Simulation summary

At the r2SCAN level, C2 Ti1 V2 (space group #166) shows a G of 140 GPa and a Young's modulus E of 351 GPa.
At the r2SCAN level, Fe5 Mn1 (space group #65) shows a mass per unit volume of 7.53 g/cc, an energy relative to the most stable decomposition products of 80 meV atom⁻¹, an atomization energy per atom of 4.35 eV per atom and a DOS(E$_F$) of 0.74 per eV per atom.